hybrid DFT (HSE06) predicts that the hexagonal Ni3N(11-20) surface [P6_322] (9.1 Å slab) (remark: doubtful: it includes the strain energy of another functional's geometry) has an E_surf of 1.89 J/m².
BEEF-vdW gives the trigonal Cd2RaP2(11-20) surface [P-3m1] (8.8 Å slab) (remark: doubtful: it includes the strain energy of another functional's geometry) an E_surf of 0.58 J/m².